Nb₅Te₄ (space group I4/m, #87), (001) surface, 5.4 Å slab; GGA-PBE; DOS near EF (about ±0.2 eV): 0.746 states/eV per atom
ordered Ta₀.₅Nb₀.₅ (space group Cmme, #67), (010) surface, 4.7 Å slab; AM05; DOS near EF (about ±0.2 eV): 1.358 states/eV per atom
Al₂PbGeI₂ (space group P3m1, #156); LDA (VWN); DOS near EF (about ±0.2 eV): 0.296 states/eV per atom
beta-iron monoboride, (001) surface, 6.0 Å slab; GGA-PBE; DOS near EF (about ±0.2 eV): 0.627 states/eV per atom; spin polarization near the Fermi level: -38.64 %; largest local magnetic moment (spin contribution): 2.067 μB